DFT results

Q: What does PBE0-D3(BJ) give for the gas-phase reaction HfH(NMe2)3 → Hf(NMe2)3 + H?
A: The Hf-H bond length to the leaving ligand in the reactant is 1.872 Å, the total Wiberg-Mayer bond order to the leaving ligand is 0.78, the relaxed stretching force constant of the bond being broken is 151 N/m, the Q_Bader(L), L = leaving ligand, reactant geometry is -0.61 e and the De (frozen fragment geometries) is 349 kJ mol⁻¹.

Task: estimate the r²SCAN result for an O atom (bonded to 2 In and 1 Zn; 3.95 Å from the defect) at interstitial H (charge -1; as a hydroxyl; nearest metals Ga at 2.4 Å, Zn at 2.7 Å, In at 2.7 Å, In at 2.9 Å and Ga at 2.9 Å) in low-density amorphous InGaZnO4 (4.75 g/cm³) (remark: such values missed their lab check; a learned potential made the glass; it may ionize in a larger cell; metals trap two of the electrons, and in HSE06 such forms are almost never as stable as charge +1).
Answer: ¹⁷O quadrupole coupling C_Q (eQV_zz/h) 4.58 MHz and quadrupole asymmetry parameter η 0.88

Q: What does r2SCAN+rVV10//PBE0-D3(BJ) give for the gas-phase reaction Al(C2H5)2I → Al(C2H5)I + C2H5 (remark: not checked against measurements)?
A: The reaction enthalpy at 298 K is 285.8 kJ mol⁻¹.

Q: What does transition-state theory on PBEsol with r2SCAN+rVV10's prefactor give for a lone iridium adatom at a B step on Ir(111) whose edge has antimony in every second site (remark: the same calculation in r2SCAN+rVV10 missed its lab check on barriers; the adatom is metastable, as it's lower once it enters or rearranges the surface; the added element's arrangement is assumed)?
A: The step-down hop rate per path at 25 °C is 1.7e-07 s⁻¹, the step-down hop rate per path at 100 °C is 0.0011 s⁻¹, the step-down hop rate per path at 250 °C is 25 s⁻¹ and the step-down hop rate per path at 400 °C is 6300 s⁻¹.

Task: estimate the HSE06-D3(BJ)//r2SCAN+rVV10 result for the reaction N-H* + Ru(EtCp)2 → N-Ru(EtCp)* + EtCpH (Ru(EtCp)2 = bis(ethylcyclopentadienyl)ruthenium) at a full inhibitor layer of HCOOH (bound by HCOOH + NH2* → CHO2* + NH3; 4.3 per nm²), less one molecule per cell, on amorphous Si3N4 surface with 4.3 NH2 nm⁻² and 4.3 NH nm⁻² (A = 1.16 nm² per cell) (remark: not checked against measurements; its edge-sharing tetrahedra may be unusually reactive; one patch of a glass that a learned potential made; the separated products may be too high; the slab has a lower form).
Answer: net reaction energy with reactants and products at infinite separation 2.32 eV

Task: estimate the r2SCAN with spin–orbit coupling result for InMgY (P-62m, hexagonal) (r²SCAN geometry).
Answer: a-axis ρ₀λ figure of merit in the constant-mean-free-path approximation 134 ×10⁻¹⁶ Ω m², ρ₀λ product along c (constant mean free path approximation) 51.6 ×10⁻¹⁶ Ω m² and ρλ (constant λ, from direction-averaged σ) 87.3 ×10⁻¹⁶ Ω m²

Q: What does RPBE//rev-vdW-DF2 give for the dissociation of adsorbed CH3C(C)C(CH3)CHO into adsorbed CH3C(C)C(CH3)CO and H on Ru(10-15)?
A: The Ea from the adsorbed reactant is 0.82 eV.

Task: estimate the DD-r2SCAN result for a pair made of a Ga monovacancy and Mn substituting for Ga in wurtzite gallium(III) nitride (P63mc, hexagonal) (net spin moment: 5 μB for charge 0, 4 μB for charge -1) (remark: the spin is unsure).
Answer: (0/-1) acceptor level above the valence band 1.71 eV and (0/-1) acceptor level below the conduction band 1.98 eV